Calculated properties

AlGaPoSe₄ (I4̄) by PBEsol => lowest optical phonon frequency at Γ (imaginary shown as negative) 77.80 1/cm, average ε∞ 9.723, orientationally averaged refractive index in the long-wavelength limit 3.118, optical birefringence (extraordinary minus ordinary) -0.509
Ba5Bi2OS (P4/mmm) by r2SCAN => E_f -1.80 eV per atom
Ga₄SSe₃ (P6₃mc), ε_biax = -1.2% in the (0001) plane by SevenNet-0+D3(BJ) (machine-learned potential) => E(ε) − E(0) 2.148 meV atom⁻¹, average of the two in-plane principal stresses (tension taken as positive) -1.233 GPa
IrPtTi (P6₃/mmc) by PET-OMAD-S (machine-learned potential) => average volume per atom 14.7 Å3/atom
Ba₃P₂ (barium phosphide) (P3̄m1) by r2SCAN => average volume per atom 35.8 Å3/atom
Pb3Sn3S4Se2 (P3m1), +2% uniaxial strain along [0001], other dimensions held by B3PW91 => calculated minimum direct energy gap 1.043 eV
AlMoTi₂ (Fm3̄m) by PBEsol+DMFT => highest long-lived on-site d-electron moment in the paramagnetic (PM) phase 0.099 μB, maximum instantaneous local moment of a d shell 1.665 μB, quasiparticle mass enhancement 1.148
N₄TiZr₃ (Pmm2) by AM05 (remark: doubtful: it includes the strain energy of another functional's geometry) => E_f -1.96 eV per atom
CGe₃Si₂ (P3m1), +2.4% equibiaxial strain in (112̄0), other strain components zero by GFN1-xTB (tight binding) => DOS within ~0.2 eV of EF 0.148 states/eV per atom, E(ε) − E(0) 13.40 meV atom⁻¹, average of the two in-plane principal stresses (tension taken as positive) 4.231 GPa
Cr₃Hf₂Mn (R3̄m), +1.2% strain applied along the [112̄0] axis by LDA (VWN) => DOS within ~0.2 eV of EF 0.723 states/eV per atom
AgNb₅ (P4/mmm) by HSE06 => DOS within ~0.2 eV of EF 0.750 states/eV per atom
AgAl₃Ti₄ (I4/mmm), using the Sc₄AgAl₃ cell parameters by PBEsol => DOS within ~0.2 eV of EF 1.251 states/eV per atom